Computed values

Ti3MoPd2 in P-3m1, at 12 GPa by PET-OMat-S (machine-learned potential) -> mean atomic volume 15 A^3/atom
MgCdZnSe3 in P6_3mc, at a pressure of 6 GPa by PBEsol+U -> mean atomic volume 23 A^3/atom
Y3Ni2MnAl3 in P-62m, spin spiral with a rotation angle of 120° by PBEsol -> net spin moment 0.0 μ_B/atom
MgSn3PbSe5 in Cm, -0.5% [001] uniaxial strain by PBEsol -> mean atomic volume 26 A^3/atom
Hg7Al in Fm-3m by PET-OMat-S (machine-learned potential) -> mean atomic volume 26 A^3/atom
ZrMn2Cd3 in P4/mmm by PBEsol -> calculated density 8.266 g/cm3, ⟨dNN⟩ 2.830 Å, a 3.165 Å, lattice constant c 10.80 Å, average first-shell bond length around the Cd site 3.008 Å
C5H16N2O10P2 in P-1, at a pressure of 0.5 GPa by rVV10 (remark: doubtful) -> harmonic average of the effective mass of holes over crystal directions 7.858 m0
In4Co in Ibam by r²SCAN -> mean atomic volume 22 A^3/atom